Calculated properties

1. {Ca10Y2}[Ga6Mg2](Si12)O48:Ce phosphor: DFT (PBEsol) cell constant of the host material (a) 12.002 angstrom